DFT results

formula; symmetry; case; method; average nearest-neighbour interatomic distance [Å]; mean bond length between the As site and its 4 nearest neighbours [Å]
NbAsO5; P4/nmm, tetragonal; lattice parameters set to NbPO5 values; GGA-PBEsol; 1.705; 1.672